DFT results

crystal  system  method  remark  result
a 4-atom In cluster on Si(111), with one CH3 on each top Si atom  lowest flat-lying form  r²SCAN+rVV10  -  shortest In-In distance in the cluster 2.93 Å; d_min(H_surf) 3.04 Å; Q_Bader of the cluster 0.08 e; μ_spin(cluster), Hirshfeld 0.0 μB; E_adh, frozen free-cluster reference (positive = bound) 0.58 eV
In_6 cluster on the clean RuO2(110) surface  lowest-energy 3D or upright configuration  PBEsol  the slab's magnetism may be an artefact  shortest In-In distance in the cluster 2.92 Å; d_min(O_surf) 2.08 Å; Q_Bader of the cluster 3.44 e; μ_spin(cluster), Hirshfeld 0.0 μB; E_adh, frozen free-cluster reference (positive = bound) 9.38 eV
In_5 cluster on the clean TiC(100) surface  minimum-energy surface-parallel geometry  r²SCAN+rVV10  -  shortest In-In distance in the cluster 2.98 Å; d_min(C_surf) 2.34 Å; Q_Bader of the cluster 0.81 e; μ_spin(cluster), Hirshfeld 0.0 μB; E_adh, frozen free-cluster reference (positive = bound) 6.94 eV